First-principles data

HSE run on As2 Ba1 Mg1 Sr1 in Cmc2₁, orthorhombic, at 2 GPa finished: theoretical Eg (direct) = 1.652 eV
SevenNet-0 (machine-learned potential) run on Au1 Ga1 La1 Ni1 in R3m, rhombohedral (remark: without LO-TO splitting) finished: ω_max(Γ) = 196 cm^-1
PET-OMat-S (machine-learned potential) run on Fe1 Mn2 Pt1 in P4/mmm, tetragonal finished: elastic tensor component C44 = 102.3 GPa, polycrystalline Poisson's ratio ν (Hill average) = 0.199, isotropic aggregate VP = 4.273 km/s, vt (polycrystal) = 2.619 km/s, θD from elastic constants = 366.7 K
MACE-MPA-0 (machine-learned potential) run on Ba2 O6 Y1 Zr1 in C2/m, monoclinic, under biaxial strain of +1.2% in the (001) plane finished: average volume per atom = 17 Å3/atom
PET-MAD-S 1.6 (machine-learned potential) run on Cs4 Se1 Te1 in P4/mmm, tetragonal finished: average volume per atom = 55 Å3/atom
SCAN+rVV10 run on Al1 Ga1 In1 N5 Sc2 in Cm, monoclinic finished: E_f = -1.2 eV atom⁻¹
AM05 run on Mo1 N2 Zn1 in P6₃/mmc, hexagonal, under biaxial strain of -0.5% in the (0001) plane finished: theoretical Eg (direct) = 1.551 eV
HSE run on Al3 Ga1 N3 P1 in Cm, monoclinic finished: average volume per atom = 13 Å3/atom